First-principles data

Pt [Fm-3m], Ga on Pt's site at the coherent twin boundary on (111) by PBEsol on r2SCAN geometries (remark: not checked against measurements) => segregation energy (on the site nearest the fault plane, negative if bound) 0.000 eV, segregation energy (on the lowest site near the fault, negative if bound) -0.007 eV
Re [P63/mmc], Ta on Re's site at the I2 stacking fault on (0001) by r2SCAN (remark: not checked against measurements) => segregation energy (on the site nearest the fault plane, negative if bound) -0.488 eV